Simulation summary

Within r²SCAN, intermetallic Ba$_{2}$SnBi$_{2}$ (Immm) is found to have a lattice parameter a of 4.888 Å, a b-axis lattice constant of 7.565 Å, a unit cell dimension c of 10.38 Å, a theoretical density of 7.018 g/cc and a mean nearest-neighbour distance of 3.389 Å.
C$_{6}$H$_{3}$F$_{3}$ (C2/c) (pressurized to 4.5 GPa) was studied in r2SCAN+D4 (remark: doubtful), where its harmonic average of the effective mass of holes over crystal directions equals 3.822 m₀.
A-type Y2O3 (P-3m1) was studied in HSE, where its calculated min. direct gap equals 6.083 eV and its harmonic average of the effective mass of holes over crystal directions equals 0.895 m₀. In the lab, Y2O3 (Ia-3) shows a band gap of 5.6 eV (approximate value).
the magnesium vanadium nitride MgVN$_{2}$ (P6$_{3}$/mmc) (constrained to the MgMoN$_{2}$ lattice) was studied in HSE, where its maximum site-projected spin moment equals 1.102 μ_B.
Within v2-sregTM, In6AsSb5 (Pmmm) is found to have an average DOS within approximately ±0.4 eV of the Fermi level of 0.510 states/eV per atom.
Within DFT-LDA, MnP-type MoAs ((001) biaxial strain, ε = -1%) is found to have an average DOS within approximately ±0.2 eV of the Fermi level of 0.594 states/eV per atom.
Ga$_{4}$B$_{3}$P$_{7}$ (Imm2) was studied in HSE, where its calculated min. direct gap equals 1.572 eV.
the iron nitride Fe$_{3}$N$_{2}$ (I4/mmm) (ferromagnetically ordered) was studied in rSCAN, where its calculated electronic band gap equals 0.00 eV.